hexagonal WN(10-10) deposited on orthorhombic CaZrO3(010), fit 2 by r2SCAN+rVV10 with HSE06 band edges (remark: this method failed a lab check: a barrier's change between two metals on one substrate) => φ_Bn 1.56 eV, φ_Bp 4.07 eV